According to r2SCAN-L, the cesium rubidium lead bromide Cs3RbPb4Br12 (Pm) (remark: doubtful: it includes the strain energy of another functional's geometry) has a formation energy from the elements of -1.57 eV atom⁻¹. At the PBEsol level, Sr2Ag3 intermetallic (Immm) shows a formation energy from the elements of -0.26 eV atom⁻¹. According to HSE06, Ti2Mo2Rh intermetallic (I4/mmm) (remark: doubtful: it includes the strain energy of another functional's geometry) has a formation energy from the elements of -0.56 eV atom⁻¹. According to LDA, Ga2Al3Sb3As2 (Imm2) (remark: doubtful: it includes the strain energy of another functional's geometry) has a formation energy from the elements of -0.24 eV atom⁻¹. At the RPA@r2SCAN level, MgTiF6 (C2/m) (remark: doubtful: it includes the strain energy of another functional's geometry) shows a formation energy from the elements of -3.60 eV atom⁻¹. According to PBEsol, Pd3FeZn2 (P4/mmm) has a formation energy from the elements of -0.38 eV atom⁻¹. According to LDA, AgCd2GaS4 (I-42m) has a formation energy from the elements of -0.64 eV atom⁻¹. According to AM05, the tantalum niobium vanadium silicide TaNbVSi6 (P2) has a formation energy from the elements of -0.64 eV atom⁻¹.